First-principles data

## KTlS5 (No. 8)
DFT-LDA results
lowest q = 0 optical phonon frequency ν_opt (minus sign if imaginary): 45.06 1/cm